Simulation summary

We ran r2SCAN+U on Sr2YCu3O6 (space group P4/mmm) and found that its ΔEf is -2.19 eV per atom.

When AuCuY2 (space group Fm-3m, #225) is calculated with r2SCAN meta-GGA, the ΔEf is -0.57 eV per atom.

We ran r2SCAN+rVV10 on Tl2Pb2US6 (space group C2/m) and found that its ΔEf is -0.87 eV per atom.

When C15H14BrN2O3V (space group Pc, #7) is calculated with r2SCAN+rVV10, the ΔEf is -0.27 eV per atom.

When F6K3Zn (space group P2_1/c, #14) is calculated with r2SCAN meta-GGA, the ΔEf is -2.62 eV per atom.

We ran r2SCAN+rVV10 on GeS4SmTl (space group P2_1/m, #11) and found that its ΔEf is -1.19 eV per atom.

We ran r2SCAN meta-GGA on bismuth stannate (Bi2Sn2O7) (space group Cc, #9) and found that its ΔEf is -1.63 eV per atom.

When As3La4Se (space group Pmmm, #47) is calculated with r2SCAN+rVV10, the ΔEf is -1.99 eV per atom.